PBEsol gives orthorhombic Hf2ZrCo (#36) a formation energy per atom of -0.23 eV atom⁻¹.